Computed values

Within PBE, a neutral Mn vacancy in Li2CdMn3O8 in R-3m (28-atom cell) is found to have a max. atomic spin moment m_s of 2.471 μB.